Formula	System	Theory	Remark	ΔG$_{r}$ at 1 bar and 100 °C [kJ/mol]	ΔG$_{r}$ at 1 bar and 200 °C [kJ/mol]	ΔG$_{r}$ at 1 bar and 300 °C [kJ/mol]	ΔG$_{r}$ at 1 bar and 400 °C [kJ/mol]
gas-phase reaction MoOCl4 + Si(NH2)(OSiH3)3 → MoO(NH2)Cl3 + SiCl(OSiH3)3	second reactant: a molecular model of an amino group on oxide; surface modeled: silicon oxynitride	ωB97M-V//ωB97X-D3(BJ)	not checked against measurements	-22.8	-23.7	-24.4	-25.0
the gas-phase ligand exchange B(CH3)3 + Zn(C2H5)2 → B(CH2CH3)(CH3)2 + Zn(C2H5)(CH3)	-	ωB97M-V//ωB97X-D3(BJ)	not checked against measurements	-16.9	-18.2	-19.5	-21.0